We ran AM05+U on AgCuScAlS4 (space group I-4) and found that its hole mass (harmonic mean over directions) is 1.087 m_e.
When Cs2CdCl3I (space group I4mm) is calculated with DFT-PBEsol (remark: doubtful: two programs disagree under PBEsol), the hole mass (harmonic mean over directions) is 3.024 m_e.
We ran r2SCAN+D3(BJ) on PoGa2S4 (space group I4/m) and found that its hole mass (harmonic mean over directions) is 0.952 m_e.
We ran mTASK on Br4 Cl2 Cs2 Ti1 (space group I4/mmm, tetragonal) (remark: doubtful) and found that its hole mass (harmonic mean over directions) is 1.486 m_e.
We ran DFT-PBEsol on CdBeSe2 (space group I-42d) and found that its hole mass (harmonic mean over directions) is 0.354 m_e, its shear modulus (Hill average) is 29.20 GPa, its Young's modulus (Hill average) is 76.10 GPa, its elastic constant C11 is 95.74 GPa and its elastic constant C12 is 53.15 GPa.
We ran rev-vdW-DF2 on BaHfS3 (space group C2/m) and found that its hole mass (harmonic mean over directions) is 0.450 m_e.
We ran MN15-L on the strontium calcium oxide SrCaO2 (space group R-3m, rhombohedral) and found that its hole mass (harmonic mean over directions) is 0.891 m_e.
We ran DFT (r2SCAN) on FeTaO4 (space group F222) and found that its hole mass (harmonic mean over directions) is 1.981 m_e, its highest zone-centre vibration of the computed cell is 938.9 cm⁻¹ and its largest spin moment on one atom is 3.952 μB. When FeTaO4 (P42/mnm) is measured, the ordered moment is 2.96 μB (for Fe, 77 K).
We ran DFT (r2SCAN) on KCuCl2 (space group I-42d) and found that its hole mass (harmonic mean over directions) is 2.121 m_e.
We ran hybrid DFT (HSE06) on the aluminum niobium oxide AlNbO4 (space group F-43m, cubic) (remark: doubtful) and found that its hole mass (harmonic mean over directions) is 2.169 m_e.
When the potassium barium sulfide K2BaS2 (space group I4/mmm, tetragonal) is calculated with DFT (r2SCAN), the hole mass (harmonic mean over directions) is 7.143 m_e.
When YInSTe (space group R3m) is calculated with rMGGAC, the hole mass (harmonic mean over directions) is 0.336 m_e.
When the magnesium cadmium oxide MgCdO2 (space group R3m, rhombohedral) is calculated with DFT-PBEsol (remark: doubtful), the hole mass (harmonic mean over directions) is 0.589 m_e.
We ran DFT (r2SCAN) on Cs1 La1 O8 S2 (space group P-3m1, trigonal) (remark: doubtful) and found that its hole mass (harmonic mean over directions) is 2.851 m_e.
When Ca1 O6 S1 Zn2 (space group R-3, rhombohedral) is calculated with DFT (r2SCAN) (remark: doubtful), the hole mass (harmonic mean over directions) is 3.447 m_e.
When the magnesium mercury telluride MgHgTe2 (space group Pmn21, orthorhombic) is calculated with DFT (LDA), the hole mass (harmonic mean over directions) is 0.106 m_e, the shear modulus (Hill average) is 11.53 GPa, the Young's modulus (Hill average) is 31.77 GPa, the Poisson's ratio (Hill average) is 0.378 and the longitudinal speed of sound in a polycrystal is 3.135 km/s.
When Ag2CuPS4 (space group I-4) is calculated with DFT (r2SCAN), the hole mass (harmonic mean over directions) is 0.899 m_e.
We ran vdW-DF3-opt2 on the beryllium zinc sulfide BeZn2S3 (space group Imm2, orthorhombic) and found that its hole mass (harmonic mean over directions) is 0.453 m_e, its shear modulus (Hill average) is 42.06 GPa, its Young's modulus (Hill average) is 107.6 GPa, its Poisson's ratio (Hill average) is 0.280 and its longitudinal speed of sound in a polycrystal is 6.087 km/s.
We ran DFT (r2SCAN) on Cs2Li4BrCl5 (space group I-42m) (remark: doubtful) and found that its hole mass (harmonic mean over directions) is 2.409 m_e.
We ran optB88-vdW on Sb2 Si1 Zn1 (space group Pna21, orthorhombic) and found that its hole mass (harmonic mean over directions) is 0.097 m_e.
When S3 Se3 Sn1 Zr2 (space group P3m1, trigonal) is calculated with rVV10, the hole mass (harmonic mean over directions) is 0.640 m_e, the shear modulus (Hill average) is 21.00 GPa, the Young's modulus (Hill average) is 52.78 GPa, the elastic constant C11 is 113.1 GPa and the elastic constant C12 is 27.83 GPa.
When CdPbSe2 (space group Pmc21) is calculated with DFT (LDA), the hole mass (harmonic mean over directions) is 0.520 m_e.
When Ge1 Pt2 Sn1 Zr2 (space group R3m, rhombohedral) is calculated with DFT (r2SCAN), the hole mass (harmonic mean over directions) is 0.405 m_e.
We ran r2SCAN+D3(BJ)+SOC on Rb2MgThSe4 (space group P2/m) and found that its hole mass (harmonic mean over directions) is 0.762 m_e.